Computed values

Compound, Space group, System, Functional, Result
Pd₈Sn, I4/mmm, -, SevenNet-l3i5 (machine-learned potential), elastic constant C44 61.66 GPa; Poisson's ratio from the Hill-averaged bulk and shear moduli 0.376; longitudinal sound velocity vl (polycrystalline) 4.375 km s⁻¹; transverse sound velocity vt of the polycrystalline aggregate 1.948 km s⁻¹; θD^el 259.6 K
CaAu₂Si₂, I4/mmm, "neutral Au monovacancy (V_Au), 25-atom cell, μi = μi(pure element)", SOGGA, formation energy E_f 1.26 eV